r2SCAN+rVV10 gives GeSiTe3 [P-31m] a formation energy of -0.07 eV per atom. r2SCAN+rVV10 gives CaIr2P2 [P3221] a formation energy of -1.01 eV per atom. HSE gives Bi3(TeO6)(BO3) [P63] a formation energy of -1.41 eV per atom. r²SCAN gives Dy5Hg2Bi [I4/mcm] a formation energy of -0.62 eV per atom.